First-principles data

[r2SCAN] WAl5 (space group P6322), substitutional W on the Al sublattice paired with a single Al vacancy (remark: not checked against measurements; a lower path may exist): activation volume of migration along the c axis = 0.7 Å^3, harmonic TST attempt frequency (Vineyard) for hops along c = 6.0 THz, magnitude of the imaginary frequency at the saddle point along c = 1.7 THz
[r2SCAN] ScSi (space group Cmcm), interstitial Sc (remark: not checked against measurements; uses lower magnetic states in which it wasn't relaxed): saddle-point volume minus initial-state volume for a jump along b = 9.5 Å^3, ν_0 (Vineyard), b-axis hop = 21 THz, magnitude of the imaginary frequency at the saddle point along b = 2.7 THz
[r2SCAN] CaSi (space group Cmcm), Ca-Si divacancy (remark: not checked against measurements; a lower path may exist; uses lower magnetic states in which it wasn't relaxed): saddle-point volume minus initial-state volume for a jump along b = -0.5 Å^3, ν_0 (Vineyard), b-axis hop = 610 THz, magnitude of the imaginary frequency at the saddle point along b = 3.6 THz
[r2SCAN] NbSi2 (space group P6222), substitutional Nb on the Si sublattice paired with a single Si vacancy (remark: not checked against measurements): activation volume of migration along the c axis = 3.1 Å^3, harmonic TST attempt frequency (Vineyard) for hops along c = 18 THz, magnitude of the imaginary frequency at the saddle point along c = 3.0 THz
[r2SCAN] ZrSi2 (space group Cmcm), Si on Zr's site paired with one Zr vacancy (remark: not checked against measurements; a lower path may exist): activation volume for migration along the a axis = 9.1 Å^3, attempt frequency for hops along the a axis (Vineyard theory) = 18 THz, imaginary mode frequency at the transition state (absolute value), hop along a = 1.9 THz
[r2SCAN] AlCu (space group C2/m), substitutional Cu on the Al sublattice paired with a single Al vacancy, beta = 125° (remark: not checked against measurements; its lowest form is Cu vacancy plus 2 × Cu on Al's site; a lower path may exist): activation volume for migration along the a axis = 6.3 Å^3, attempt frequency for hops along the a axis (Vineyard theory) = 5.1 THz, imaginary mode frequency at the transition state (absolute value), hop along a = 3.0 THz
[r2SCAN] YSi (space group Cmcm), Y_i center (remark: not checked against measurements): activation volume for migration along the a axis = 8.9 Å^3, attempt frequency for hops along the a axis (Vineyard theory) = 3.4 THz, imaginary mode frequency at the transition state (absolute value), hop along a = 1.3 THz
[r2SCAN] PdSi (space group Pnma), substitutional Pd on the Si sublattice paired with a single Si vacancy (remark: not checked against measurements; a lower path may exist): activation volume of migration along the c axis = -2.1 Å^3, harmonic TST attempt frequency (Vineyard) for hops along c = 500 THz, magnitude of the imaginary frequency at the saddle point along c = 1.4 THz